Computed values

* KICl2 [P21/c]: r²SCAN+rVV10 E_f -1.3 eV/atom
* C₂H₈ClNS [P2₁/c]: r²SCAN+rVV10 E_f -0.3 eV/atom
* CaCuSi [P6̄m2]: DFT (r2SCAN) E_f -0.4 eV/atom
* Ti5Ge2Bi [I4/mcm]: DFT (r2SCAN) E_f -0.5 eV/atom
* Ge₃Te₂Se [C2/m]: r²SCAN+rVV10 E_f -0.1 eV/atom
* CoPd₂Pt₆ [P6̄m2]: DFT (r2SCAN) E_f 0.0 eV/atom
* CrMn2Ni9 [P4/mmm]: DFT (r2SCAN) E_f -0.1 eV/atom
* YIr12B6 [R-3m]: DFT (r2SCAN) E_f -0.3 eV/atom
* LaMnC₂ [Cc]: DFT (r2SCAN) E_f -0.3 eV/atom
* WNi₆Pt₂ [P1̄]: DFT (r2SCAN) E_f -0.1 eV/atom
* Tl₃HoAs₂O₆ [P3̄m1]: DFT (r2SCAN) E_f -1.7 eV/atom
* BaPdAuBi₂ [P2₁/m]: r²SCAN+rVV10 E_f -0.6 eV/atom
* CaCu5-type ThFe₅: DFT (r2SCAN) E_f 0.0 eV/atom
* Sc2RuGe2 [P4/mbm]: DFT (r2SCAN) E_f -0.8 eV/atom
* V₂Pd₈Sb [C2/m]: DFT (r2SCAN) E_f -0.3 eV/atom
* Ta₃FeRu₂ [Cmmm]: DFT (r2SCAN) E_f -0.3 eV/atom
* Sr₃Au₃Zn₈ [Immm]: DFT (r2SCAN) E_f -0.4 eV/atom
* NaV(SO₄)₂ [R3̄]: r²SCAN+U E_f -1.9 eV/atom
* ThPaPu₂As₄ [P2/m]: r²SCAN+rVV10 E_f -1.4 eV/atom
* Mg₂NiGa₃ [Cmcm]: DFT (r2SCAN) E_f -0.2 eV/atom
* BaV7O9 [P4/mmm]: r²SCAN+U E_f -2.2 eV/atom
* FePd₁₂Pt₃ [P4/mmm]: DFT (r2SCAN) E_f -0.1 eV/atom
* Y₃Mn₂Fe₇ [R3̄m]: DFT (r2SCAN) E_f 0.0 eV/atom
* V₂Ru₃As₂ [R3m]: DFT (r2SCAN) E_f -0.3 eV/atom